Compound  Theory  Share of atoms swapped into the seed layer [%]
Pd(100) surface kept at 330 K and dosed with gold at 0.003 ML/s  PBE hop and exchange barriers with kinetic Monte Carlo  0.0
Pd(100) surface kept at 370 K and dosed with copper at 0.001 ML/s  PBE hop and exchange barriers with kinetic Monte Carlo  3.10